crystal, symmetry, method, remark, formation enthalpy [eV atom⁻¹]
TaMoN, "R3m, #160", DFT (r2SCAN), doubtful: it includes the strain energy of another functional's geometry, -0.57